1. gaseous GeCl3(SMe), name: trichloro(methanethiolato)germane: G0W0@ωB97X-D3(BJ)//ωB97X-D3(BJ) negative of the energy of occupied level 1 relative to vacuum, counted from the highest, degenerate levels grouped 10.1 eV, negative of the energy of occupied level 2 relative to vacuum, counted from the highest, degenerate levels grouped 11.5 eV, negative of the energy of occupied level 3 relative to vacuum, counted from the highest, degenerate levels grouped 12.0 eV, negative of the energy of occupied level 4 relative to vacuum, counted from the highest, degenerate levels grouped 12.1 eV, negative of the energy of occupied level 5 relative to vacuum, counted from the highest, degenerate levels grouped 12.6 eV, negative of the energy of occupied level 6 relative to vacuum, counted from the highest, degenerate levels grouped 13.0 eV
2. WN (Pm-3m, No. 221), Cd_W, rich limits set by the pure elements or spontaneous vacancies, ignoring other compounds: r2SCAN meta-GGA (remark: not checked against measurements) solution energy of Cd under W-rich conditions, relative to bulk Cd 4.25 eV, solution energy of Cd under N-rich conditions, relative to bulk Cd 3.29 eV
3. adatom of Ni on the Se face of free-standing Janus 2H-MoSSe monolayer: dielectric-dependent range-separated hybrid r2SCAN (remark: such values missed their lab check) (0/+) thermodynamic transition level above the valence band edge 0.53 eV, (0/+) thermodynamic transition level below the conduction band edge 2.07 eV, (+1/0) transition level referenced to vacuum -5.81 eV
4. iridium cluster (n = 5) on a bare monoclinic-phase WO3(001) substrate, unreacted with the surface: rev-vdW-DF2 (remark: the same calculation in r2SCAN+rVV10 missed its lab check; the flat form isn't level) heaped or upright minus flat-lying energy difference -1.31 eV
5. β-Ga2O3 (C2/m, No. 12), V_O–N_O pair, on the O site with 4 Ga neighbours at a mean 2.01 Å and the O site with 4 Ga neighbours at a mean 2.01 Å, net spin 1 μB at charge +2 and 0 μB at charge +1, in a metastable form at charge +2: HISS generalized coordinate change ΔQ, charge states +2/+1 3.40 amu^½ Å, maximum atomic displacement between charge states +2 and +1 0.31 angstrom
6. amorphous indium gallium zinc oxide with an atomic ratio of In:Ga:Zn = 3:1:1, Zn atom (bonded to 5 O; 3.93 Å from the defect) at an O vacancy (charge 0; the missing O was bonded to 2 In and 2 Zn; nearest metals In at 1.6 Å, In at 1.8 Å, Zn at 2.3 Å, Zn at 2.5 Å and Zn at 3.2 Å): r2SCAN meta-GGA (remark: not checked against measurements; a learned potential made the glass; includes a lasting rearrangement of the glass; with the core hole its sign may differ) initial-state Zn 1s core-level binding energy shift relative to the Zn average in the defect-free film 0.02 eV, defect-induced initial-state shift in the Zn 1s binding energy of the same atom 0.37 eV
7. bcc Mo symmetric tilt Σ9 (221)/[1-10] GB with Ge solute, one solute atom per 0.89 nm²: RPBE (remark: the same calculation in r2SCAN missed its lab check) minimum segregation energy over all sites, relative to a substitutional site in bulk Mo (negative if bound) -1.10 eV
8. Ge–O bond cleavage in Ge(OH)3-OGe(OH)3 (a cluster model of GeO2) by F⁻ in aqueous solution, 4 further explicit waters, etchant at 1 mol/L, associative path: ωB97M-V/C-PCM//B3LYP-D4 (remark: this method missed its lab check) ΔG‡ at 25 °C (maximum rise in G from the reactants or any prior minimum) 71.6 kJ mol⁻¹, lg(k/s⁻¹) per bond from Eyring theory at 25 °C and c(etchant) = 1 mol/L 0.2
9. amorphous indium gallium zinc oxide with an atomic ratio of In:Ga:Zn = 5:1:6, In atom (with a share of the trapped electrons; neighbours O at 2.14, 2.27, 2.34 and 2.42 Å; nearest metal Zn at 2.84 Å; 1.57 Å from the defect) at an O vacancy with one H 2.5 Å away (charge -1; as H on metal; the missing O was bonded to 2 In and 2 Zn; the metals nearest to the vacant site are In at 1.6 Å, In at 1.9 Å, In at 2.5 Å, Zn at 2.5 Å and Zn at 2.8 Å): HSE06 on r2SCAN geometries (remark: such values missed their lab check, which had only other elements; a learned potential made the glass; it may ionize in a larger cell; metals trap two of the electrons, and in HSE06 such forms are almost never as stable as charge +1; includes a lasting rearrangement of the glass) indium-115 quadrupolar coupling C_Q -231 MHz, ηQ 0.72
10. Ru (P63/mmc, No. 194), (0001) cleavage through a layer of substitutional Rh on Ru sites, 3.95 Rh per nm² or 1 per 4 primitive cells of the plane, neutral cell, cut between atomic planes 2.13 Å apart, with Rh in the crystal before cleaving: r2SCAN meta-GGA Bader charge on Rh -0.22 e, minimum Rh-Ru distance 2.649 angstrom
11. 3C-SiC (F-43m), P on Si's site next to interstitial H, 3C polytype, charge 0, C3v symmetry, local vibrational mode: the 3rd highest of 4 found about its light atoms, mostly of atoms other than the defect's H and P, 2-fold degenerate, in a phonon gap: PBEsol at r2SCAN's lattice (remark: its lab check passed, but had no case like this; the defect has a further local mode, which wasn't calculated) harmonic frequency 707 cm⁻¹
12. zinc-blende GaAs (F-43m, No. 216), As_i, net spin 1 μB at charge 0 and 0 μB at charge -1, in a metastable form at charge 0: r2SCAN meta-GGA (remark: such values missed their lab check) structural relaxation energy of the q = 0 state from the atomic positions of the q = -1 state 0.26 eV, Huang–Rhys factor on the q = 0 potential energy surface, starting from the q = -1 structure 32, ħω_eff, charge state q = 0, along the 0/-1 configuration coordinate 8 meV, structural relaxation energy of the q = -1 state from the atomic positions of the q = 0 state 0.28 eV, Huang–Rhys factor on the q = -1 potential energy surface, starting from the q = 0 structure 23, ħω_eff, charge state q = -1, along the 0/-1 configuration coordinate 12 meV
13. TiI4* + SiCl3* → TiI3* + SiCl3I* on Ti5Si3(0001) (Si/Ti termination): harmonic transition-state theory on RPBE//rev-vdW-DF2 (remark: the program warned about an electronic state; the barrier may be too low, as DFT didn't follow the whole path) log10 of the forward rate constant in site⁻¹ s⁻¹ at 200 °C and unit coverages -5.1, log10 of the forward rate constant in site⁻¹ s⁻¹ at 300 °C and unit coverages -2.0, log10 of the forward rate constant in site⁻¹ s⁻¹ at 400 °C and unit coverages 0.1, log10 of the reverse rate constant in s⁻¹ at 300 °C, per site at unit coverages -3.3
14. HfN (Fm-3m), Be migration by the vacancy mechanism, on N's site, paired with a vacancy of N: r2SCAN meta-GGA Bader charge on Be in the most stable configuration -1.05 e, magnetic moment of the beryllium atom in the minimum-energy configuration 0 μ_B, defect-induced volume change upon relaxation, lowest-energy state 6.2 Å3, d_min(Be-Hf) in the lowest-energy configuration 2.28 angstrom
15. the reaction Si3H8* → SiH3SiHSiH3* + H* on Si-terminated NiSi2(111) precovered with 5.2 CH2CHCH2 per nm², 1.15 nm² cell: optB88-vdW//rev-vdW-DF2 (remark: not checked against measurements; the surface itself rearranges; the layer has a lower arrangement that the search missed; the search may have missed a lower arrangement of the layer) ΔrE for separately adsorbed species 0.42 eV
16. non-crystalline Ga-Zn oxide of metal composition Ga:Zn = 5:1, O atom (bonded to 3 Ga and 1 Zn; to 2 Ga and 1 Zn without the defect; 3.60 Å from the defect) at interstitial H (charge -1; as a hydroxyl; nearest metals Ga at 2.2 Å, Zn at 2.5 Å, Ga at 2.5 Å, Ga at 2.7 Å and Ga at 3.1 Å): HSE06 on r2SCAN geometries (remark: such values missed their lab check; a learned potential made the glass; metals trap two of the electrons; includes a lasting rearrangement of the glass; the sign means little, as η is near 1) ¹⁷O quadrupole coupling C_Q (eQV_zz/h) -1.91 MHz